{"compound": "rhombohedral S1 Te1 W1", "space_group": "R3m", "system": "isolated sheet, 2-layer-thick film", "method": "PET-MAD-S 1.6+D3(BJ) (machine-learned potential)", "cleavage energy [J/m2]": 0.4}
{"compound": "monoclinic ordered Hf0.5Ti0.5SSe", "space_group": "C2/m", "system": "isolated sheet, 1L", "method": "rVV10", "cleavage energy [J/m2]": 0.4}
{"compound": "orthorhombic ordered ZrS1.5Se0.5", "space_group": "Pmn2_1", "system": "isolated sheet, 1L", "method": "PET-MAD-S 1.6+D3(BJ) (machine-learned potential)", "cleavage energy [J/m2]": 0.3}
{"compound": "CoCl3", "space_group": "P-31m", "system": "sheet, 1 layer", "method": "rVV10", "cleavage energy [J/m2]": 0.3}